Calculated properties

LiAgO (F-43m) by GGA-PBEsol => enthalpy of mixing ΔH_mix from the Fm-3m end members Li2O and Ag2O 168.3 meV atom⁻¹